Simulation summary

PBEsol gives the band of the O-H stretch of weakly hydrogen-bonded OH bonded to Si (the higher in wavenumber of 2 such; 2 modes per cell) at the reacting site before the step O-SiMe3* + ZrCl4 → O-ZrCl3* + SiMe3Cl (earlier: SiMe3(NMe2) binds at O-H and loses NMe2 as HNMe2) on α-cristobalite SiO$_2$(101) slab bearing 4.9 single silanols (≡Si-OH) per square nanometer of surface (simulation cell of 1.6 nm²) (remark: not checked against measurements) an IR band intensity per simulation cell (electric field along the surface normal) of 0.4 km/mol.